## MgGe2O5 (Cmcm, #63)
Boltzmann equation in r2SCAN results
relative coherence contribution to the lattice thermal conductivity at 300 K (BTE, r2SCAN): 9.82 %
κ_ph anisotropy ratio (max/min, 300 K, r2SCAN-BTE): 1.15
lattice thermal conductivity along the least conductive direction at 300 K (r2SCAN): 6.23 W/(m·K)
average phonon linewidth-to-frequency ratio at 300 K from the Boltzmann transport equation with r2SCAN: 3.95 %
directionally averaged lattice thermal conductivity κ_L at 300 K from the r2SCAN phonon BTE: 6.80 W/(m·K)

## NiPdTe (Pnma)
r2SCAN meta-GGA results
bulk modulus B_0: 130 GPa